Computed values

MACE-MPA-0+D3(BJ) (machine-learned potential) gives monoclinic Al2GaScN4 in P2/m a shear modulus (Hill average) of 138.9 GPa, a Young's modulus (Hill average) of 344.2 GPa, a Poisson's ratio (Hill average) of 0.239, a longitudinal speed of sound in a polycrystal of 9.006 km/s, a transverse speed of sound in a polycrystal of 5.273 km/s and an elastic Debye temperature of 826.6 K.
PET-OMat-S (machine-learned potential) predicts that trigonal GaGeO3 in P-31m has a lowest optical phonon at the zone centre (negative if imaginary) of 148.1 cm⁻¹, a mean lattice thermal conductivity at 300 K of 25.51 W/(m K), a lattice thermal conductivity across the c axis at 300 K of 30.48 W/(m K), a lattice thermal conductivity along the c axis at 300 K of 15.56 W/(m K) and a mean lattice thermal conductivity at 300 K with a single isotope of each element of 26.08 W/(m K).
DFT (LDA) gives AlIn3Sb2Bi2 in Fmm2 (remark: doubtful: it includes the strain energy of another functional's geometry) an energy of mixing from In2SbBi and Al2SbBi in the P-4m2 structure of 2.741 meV/atom.
DFT (PBEsol) gives orthorhombic HgLi2SiSe2Te2 in Fmm2 (sheared by +3.6% between the [010] and [100] axes) (remark: without LO-TO splitting) a highest zone-center phonon of 401 cm⁻¹.